Crystal, Symmetry, System, Theory, Carbon–carbon bond distance in the defect centre [Å], net spin magnetic moment [Bohr magnetons]
4H-SiC, P63mc, "Sc on Si's site next to interstitial C, 4H polytype, charge 0, Cs symmetry", DFT (r2SCAN), 1.298, 1